According to DD-PBE0 on HSE06 geometries, substitutional Cr on the Sn site in cassiterite (SnO$_2$) (charge 0, spin 1, about D2h symmetry, nucleus: Sn with 6 O at 2.06 to 2.08 Å, 3.69 Å from the atom with the most spin, mean of 4 alike) (remark: the isotropic part lacks core polarization) has an isotropic ¹¹⁹Sn hyperfine coupling a of -27.0 MHz and an axial ¹¹⁹Sn hyperfine coupling b (A∥ = a + 2b) of -1.17 MHz.